Computed values

Compound  Symmetry  System  Functional  Calculated bandgap [eV]
B8N7Sb  Fmm2  -  DFT (LDA)  0.60
rhombohedral MgCdTe$_2$  R3m  -  r2SCAN+D3(BJ)  1.89
orthorhombic KBiHf$_2$O$_6$  Pmm2  -  HSE06@PBE  4.86
orthorhombic CdGa$_9$  Amm2  at 2.5 GPa  DFT-r2SCAN  0.00